First-principles data

trigonal Al2Au2MgSr (No. 164) was studied in r²SCAN+SOC, where its volume equals 21.5 Å³/atom.
Pb3WO6 (C2/m) was studied in r²SCAN+rVV10, where its formation energy equals -1.78 eV/atom.
Within r²SCAN+rVV10, orthorhombic Si2Te (No. 63) (under 2 GPa) is found to have a density of states within about 0.2 eV of the Fermi level of 0.120 states/eV per atom.
Within LDA, MgLaPdSi2 (I-4m2) is found to have a density of states within about 0.2 eV of the Fermi level of 0.247 states/eV per atom.
Within PBEsol, tetragonal Au2RhSc (No. 123) is found to have a density of states within about 0.2 eV of the Fermi level of 0.167 states/eV per atom, a Drude plasma energy (mean over directions) of 2.783 eV, a Drude plasma energy (in the basal plane) of 2.912 eV, a Drude plasma energy (along c) of 2.506 eV, a resistivity times mean free path, ρλ (mean over directions) of 36.75 10⁻¹⁶ Ω m² and a resistivity times mean free path, ρλ (in the basal plane) of 31.39 10⁻¹⁶ Ω m².
Within HSE06, monoclinic ZnSrBaTeO6 (No. 8) is found to have a formation energy of -2.09 eV/atom.
tetragonal Ru2HfB2 (No. 139) was studied in PET-MAD-S 1.6 (machine-learned potential), where its volume equals 12.2 Å³/atom.
Within PBEsol, rhombohedral Cu3Ni4 (No. 146) is found to have a transverse speed of sound in a polycrystal of 2.969 km/s and an elastic Debye temperature of 448.9 K.
triclinic In2MgSe2S2 (No. 1) was studied in r²SCAN+D3(BJ) (remark: doubtful: it includes the strain energy of another functional's geometry), where its energy of mixing from MgIn2Se4 and MgIn2S4 in the I-4 structure equals 2.287 meV/atom.
Within PBEsol, tetragonal Al6IrNiRh4 (No. 139) is found to have a bulk modulus of 210 GPa.
Within SevenNet-l3i5+D3(BJ) (machine-learned potential), Sr2CdBi2 (Cmc21) (remark: doubtful: it relaxed to a cell whose proportions differ from the given one's by over 8%) is found to have a formation energy of -0.72 eV/atom.
Within PBEsol, CdSiPBi (I212121) (+2.4% uniaxial strain along [010]) is found to have a lowest optical phonon at the zone centre (negative if imaginary) of 31.44 cm⁻¹.
Within PET-MAD-S 1.6 (machine-learned potential), C15 Co2Ti (under biaxial strain of +3% in the (110) plane) is found to have a lowest optical phonon at the zone centre (negative if imaginary) of -48.26 cm⁻¹.
cubic CoCu3 (No. 221) was studied in r2SCAN, where its volume equals 11.6 Å³/atom.
orthorhombic Sn4Cu (No. 68) was studied in MACE-MPA-0 (machine-learned potential), where its volume equals 24.6 Å³/atom.
rhombohedral AlZnScO4 (No. 160) (uniaxially strained by +2.4% along [0001], zero transverse strain) was studied in PBEsol, where its theoretical smallest direct gap equals 3.016 eV.